Calculated properties

According to HISS, an As vacancy close to the interface between Al2O3 and the As-terminated In0.5Ga0.5As(001) surface (3.8 Å from interface 1 toward the In0.5Ga0.5As bulk, top As-terminated (001) In0.5Ga0.5As/Al2O3 boundary, bonds to 2 Ga + 2 In) (remark: one site in one model; a metastable level in HSE06; the same calculation in HSE06 missed its lab check) has a thermodynamic charge transition level ε(+3/+2) referenced to the In0.5Ga0.5As valence band maximum of 0.24 eV.